otherwise Cl-terminated Ge(001)-(2×1), reaction SiH4(g) → SiH3* + H* (dissociative adsorption) at the two atoms of one dimer (bare Ge and bare Ge), 2.56 nm² simulation cell by r2SCAN+rVV10 => Si-Ge distance at the transition state (a bond that the reaction forms) 2.80 Å, H-Ge distance at the transition state (a bond that the reaction forms) 1.63 Å, Si-H distance at the transition state (a bond that the reaction breaks) 1.87 Å, lower bound on the transition state's imaginary frequency 330 cm-1
otherwise H-terminated Si(001)-(2×1), reaction Si3H8(g) → Si2H5* + SiH3* (dissociative adsorption) at the two atoms of one dimer (bare Ge and bare Ge), 2.36 nm² simulation cell by r2SCAN+rVV10 => Si-Ge distance at the transition state (a bond that the reaction forms, shorter of two) 2.76 Å, Si-Ge distance at the transition state (a bond that the reaction forms, longer of two) 3.31 Å, Si-Si distance at the transition state (a bond that the reaction breaks) 2.52 Å, lower bound on the transition state's imaginary frequency 99 cm-1